First-principles data

defect complex of an oxygen vacancy and an added sulfur atom near the a-HfO2/a-In2O3 heterointerface, depth in a-HfO2 = 2.0 Å, relative to interface 1 by hybrid DFT (HSE06) (remark: one site in one model; shallow levels aren't counted; includes a wider rearrangement of the stack; a more oxidized form may be more stable) → stable charge with the Fermi level at the VBM of amorphous In2O3 6 e